Simulation summary

DFT-r2SCAN predicts that Ti2FeN (space group P4/nmm) (remark: the magnetic order is undecided) has a largest atomic moment of 2.52 μB, a magnetisation of 0.45 T, a size of the spin polarisation at Fermi level of 8 % and a lead of parallel spins over the best other order of 2 meV per magnetic atom.

r2SCAN+rVV10 gives AgCrVSe4 (space group Imma) a largest atomic moment of 2.93 μB, a magnetisation of 0.33 T, a size of the spin polarisation at Fermi level of 57 % and a lead of parallel spins over the best other order of 44 meV per magnetic atom.

r2SCAN+rVV10 gives Co3TiS5 (space group C2/m) a largest atomic moment of 2.06 μB, a magnetisation of 0.06 T, a size of the spin polarisation at Fermi level of 22 % and a lead of parallel spins over the best other order of -46 meV per magnetic atom.

r2SCAN+U gives BaPbCr2O5 (space group P4/mmm) a largest atomic moment of 2.29 μB, a magnetisation of 0.00 T, a size of the spin polarisation at Fermi level of 0.00 % and a lead of parallel spins over the best other order of -55 meV per magnetic atom.

DFT-r2SCAN gives Ni2Pd7Te (space group C2/m) (remark: the magnetic order is undecided) a largest atomic moment of 1.14 μB, a magnetisation of 0.00 T, a size of the spin polarisation at Fermi level of 0.00 % and a lead of parallel spins over the best other order of -1 meV per magnetic atom.

r2SCAN+U predicts that CuCd2O3 (space group C2/c) has a largest atomic moment of 0.63 μB, a magnetisation of 0.00 T and a lead of parallel spins over the best other order of -7 meV per magnetic atom.

DFT-r2SCAN predicts that Y5FeNi (space group Cc) has a largest atomic moment of 2.38 μB, a magnetisation of 0.00 T, a size of the spin polarisation at Fermi level of 0.00 % and a lead of parallel spins over the best other order of -40 meV per magnetic atom.

DFT-r2SCAN gives Ba4CoFeN4 (space group Cm) (remark: the magnetic order is undecided) a largest atomic moment of 2.33 μB, a magnetisation of 0.00 T and a lead of parallel spins over the best other order of -183 meV per magnetic atom.

r2SCAN+U predicts that NiVO3 (space group Cc) has a largest atomic moment of 1.65 μB, a magnetisation of 0.00 T and a lead of parallel spins over the best other order of -11 meV per magnetic atom.

DFT-r2SCAN predicts that ZrVZn (space group Imm2) has a largest atomic moment of 0.92 μB, a magnetisation of 0.00 T and a size of the spin polarisation at Fermi level of 0.00 %.

DFT-r2SCAN gives BaMn3Se4 (space group P3121) (remark: the magnetic order is undecided) a largest atomic moment of 4.27 μB, a magnetisation of 0.09 T and a lead of parallel spins over the best other order of -113 meV per magnetic atom.

r2SCAN+U predicts that Cs3NaFe12O20 (space group Fm-3) has a largest atomic moment of 3.67 μB, a magnetisation of 0.00 T and a lead of parallel spins over the best other order of -285 meV per magnetic atom.

DFT-r2SCAN predicts that Ti3MnFe4Co4AlSi3 (space group P4/mmm) (remark: the magnetic order is undecided) has a largest atomic moment of 3.24 μB, a magnetisation of 0.38 T, a size of the spin polarisation at Fermi level of 100 % and a lead of parallel spins over the best other order of 2 meV per magnetic atom.

r2SCAN+U gives NiFe3O5F (space group P21) a largest atomic moment of 3.89 μB, a magnetisation of 0.00 T and a lead of parallel spins over the best other order of -200 meV per magnetic atom.

DFT-r2SCAN gives Sc3Si (space group Pnma) (remark: the magnetic order is undecided) a largest atomic moment of 0.34 μB, a magnetisation of 0.00 T, a size of the spin polarisation at Fermi level of 0.00 % and a lead of parallel spins over the best other order of -3 meV per magnetic atom.

r2SCAN+U gives SrCa3Mn4O12 (space group Pmc21) a largest atomic moment of 2.53 μB, a magnetisation of 0.00 T and a lead of parallel spins over the best other order of -26.5 meV per magnetic atom.

DFT-r2SCAN gives BaIn2RuO6 (space group C2/m) (remark: the magnetic order is undecided) a largest atomic moment of 1.20 μB, a magnetisation of 0.14 T and a lead of parallel spins over the best other order of 0.0 meV per magnetic atom.

r2SCAN+U gives NiGe2O5 (space group Cm) a largest atomic moment of 1.70 μB, a magnetisation of 0.00 T and a lead of parallel spins over the best other order of -4 meV per magnetic atom.

DFT-r2SCAN predicts that Li2CoNi6Ga3 (space group P-3m1) has a largest atomic moment of 1.96 μB, a magnetisation of 0.31 T, a size of the spin polarisation at Fermi level of 4 % and a lead of parallel spins over the best other order of 5 meV per magnetic atom.

r2SCAN+rVV10 predicts that V3As2Se3 (space group P-1) has a largest atomic moment of 1.70 μB, a magnetisation of 0.00 T, a size of the spin polarisation at Fermi level of 0.00 % and a lead of parallel spins over the best other order of -18 meV per magnetic atom.

DFT-r2SCAN predicts that CrMn2Pd (space group Pmma) has a largest atomic moment of 4.02 μB, a magnetisation of 0.00 T and a size of the spin polarisation at Fermi level of 0.00 %.

r2SCAN+U gives Mn2WO5 (space group C2/m) a largest atomic moment of 4.24 μB, a magnetisation of 0.00 T and a lead of parallel spins over the best other order of -33 meV per magnetic atom.

r2SCAN+U+rVV10 predicts that MnFe6In4AlO18 (space group Amm2) has a largest atomic moment of 4.04 μB, a magnetisation of 0.21 T and a lead of parallel spins over the best other order of -162 meV per magnetic atom.

r2SCAN+rVV10 predicts that RhVS3 (space group Pnma) has a largest atomic moment of 1.06 μB, a magnetisation of 0.00 T and a lead of parallel spins over the best other order of -55 meV per magnetic atom.

r2SCAN+U predicts that Ba2CuSbO6 (space group Fm-3m) has a largest atomic moment of 0.90 μB, a magnetisation of 0.00 T, a size of the spin polarisation at Fermi level of 0.00 % and a lead of parallel spins over the best other order of -43 meV per magnetic atom.

DFT-r2SCAN gives Mn3Ge2Sb8 (space group R-3) a largest atomic moment of 3.96 μB, a magnetisation of 0.38 T, a size of the spin polarisation at Fermi level of 88 % and a lead of parallel spins over the best other order of 29 meV per magnetic atom.

r2SCAN+U gives ZrTiVO6 (space group P212121) a largest atomic moment of 0.76 μB, a magnetisation of 0.12 T and a lead of parallel spins over the best other order of 0.8 meV per magnetic atom.

DFT-r2SCAN gives Y2Mn3Al (space group R-3m) a largest atomic moment of 3.91 μB, a magnetisation of 0.00 T, a size of the spin polarisation at Fermi level of 0.00 % and a lead of parallel spins over the best other order of -138 meV per magnetic atom.

r2SCAN+rVV10 gives La2ZnNiS6 (space group Pc) (remark: the magnetic order is undecided) a largest atomic moment of 1.32 μB, a magnetisation of 0.00 T and a size of the spin polarisation at Fermi level of 0.00 %.

r2SCAN+U predicts that Ca3Mo2O7 (space group Cc) has a largest atomic moment of 1.05 μB, a magnetisation of 0.00 T and a lead of parallel spins over the best other order of -39 meV per magnetic atom.

r2SCAN+U gives NiO(OH) (space group Cm) a largest atomic moment of 1.01 μB, a magnetisation of 0.35 T and a lead of parallel spins over the best other order of 3 meV per magnetic atom.

DFT-r2SCAN gives nitinol (space group P31m) a largest atomic moment of 0.37 μB, a magnetisation of 0.17 T, a size of the spin polarisation at Fermi level of 28 % and a lead of parallel spins over the best other order of 22 meV per magnetic atom.